Simulation summary

KFeScS3 [P21/m] by r2SCAN meta-GGA → E(VB) − E(VB−1) in the spin channel of the valence-band maximum 0.40 eV
orthorhombic CuFeBr4 [C2221, No. 20] by r2SCAN+U+rVV10 → E(VB) − E(VB−1) in the spin channel of the valence-band maximum 0.00 eV
C2H6ClCuN7 [P21/c] by r2SCAN+rVV10 → E(VB) − E(VB−1) in the spin channel of the valence-band maximum 0.00 eV
MnSbO2(PO4) [Pbcn] by r2SCAN+U → E(VB) − E(VB−1) in the spin channel of the valence-band maximum 0.00 eV